Simulation summary

compound  space group  case  theory  remark  result
BaRhGe3  I4mm  -  r²SCAN+D3(BJ)-ATM  -  mean atomic volume 21.0 Å³/atom
zinc-blende BP  F-43m  Pt substituting for B, 1 in 27  Hartree-Fock  doubtful  M_tot per cell 0.500 μB; maximum spin magnetic moment on a single atom 0.206 μB
GaInSc₂N₄  R3m  Sn substitutional on In, 1 of 4 replaced  HSE06  -  computed maximum bandgap in the neighbourhood of the Fermi energy 1.796 eV; computed occupied-unoccupied gap 0.000 eV
Pt₂LaGe  Pnma  (100) facet, 11.4 Å thin film  PBEsol  -  density of electronic states g(E) within roughly 0.2 eV on either side of the Fermi level 0.570 states/eV per atom
NiAs-type aluminum phosphide  -  (10-10) facet, 12.4 Å thin film  HSE06  doubtful  electron work function 5.95 eV
FeSc₄Te  C2/c  (001) facet, 7.6 Å thin film  HSE06  doubtful: it includes the strain energy of another functional's geometry  surface energy per unit area 1.27 J m⁻²
IrCaP  P2₁3  (001) facet, 9.2 Å thin film  PET-MAD-S 1.6 (machine-learned potential)  -  surface energy per unit area 1.42 J m⁻²
Ru₃Sc₃Ge₂Si  P-62m  (10-10) facet, 17.9 Å thin film  r²SCAN+SOC  -  density of electronic states g(E) within roughly 0.2 eV on either side of the Fermi level 0.367 states/eV per atom